Compound, System, Functional, Remark, Segregation energy from the same defect in bulk CuAl2 (negative if bound) [eV]
diffusion of the interstitial H along the coincidence interface of Al-terminated θ-CuAl2(001) with O-terminated α-quartz SiO2(0001), "3:5 surface unit cells, twist angle 15°, in-plane strain in SiO2 of 3.5% and -0.4%", DFT-r2SCAN, this method missed its lab check; an idealized interface, -0.73
diffusion of the interstitial O along the coincidence interface of Al-terminated θ-CuAl2(001) with N-terminated WC-type TaN(0001), "3:15 surface unit cells, twist angle 15°, in-plane strain in TaN of 0.1% and -3.7%", DFT-PBEsol, the same calculation in r2SCAN missed its lab check; an idealized interface, -0.83
diffusion of the pair of substitutional Ti and a vacancy on Al sites along the (112)[1-10] symmetric tilt grain boundary in θ-CuAl2, -, DFT-PBEsol, "not checked against measurements; the defect's lowest form includes an antisite, and might come apart", -0.62